compound & symmetry & method & result \\
\hline
K$_3$Cd$_4$F$_{12}$ & Im$\bar{3}$ & r²SCAN & plasma frequency 1.78 eV; rms Fermi velocity 2.47 ×10⁵ m/s; resistivity times mean free path 38.9 ×10⁻¹⁶ Ω m² \\
Y$_3$Pt$_3$Ga$_8$ & C2/m & r²SCAN & plasma frequency 3.28 eV; rms Fermi velocity 4.94 ×10⁵ m/s; resistivity times mean free path 24.4 ×10⁻¹⁶ Ω m²; lowest plasma frequency 2.33 eV; highest plasma frequency 4.41 eV; resistivity times mean free path along best axis 14.2 ×10⁻¹⁶ Ω m² \\
Zr$_4$NiPd & Cmmm & r²SCAN & plasma frequency 4.35 eV; rms Fermi velocity 4.53 ×10⁵ m/s; resistivity times mean free path 12.7 ×10⁻¹⁶ Ω m²; lowest plasma frequency 4.24 eV; highest plasma frequency 4.49 eV; resistivity times mean free path along best axis 12.0 ×10⁻¹⁶ Ω m² \\
Sc4IrCu2Ga & R-3m & r²SCAN & plasma frequency 3.87 eV; rms Fermi velocity 4.29 ×10⁵ m/s; resistivity times mean free path 14.7 ×10⁻¹⁶ Ω m²; lowest plasma frequency 3.73 eV; highest plasma frequency 3.93 eV; resistivity times mean free path along best axis 14.2 ×10⁻¹⁶ Ω m² \\